First-principles data

Calculations on a film with its surfaces parallel to the (001) planes of titanium dioxide (TiO2) (~9 Å thick) with PBE yield an ionization potential (IP) of 6.61 eV.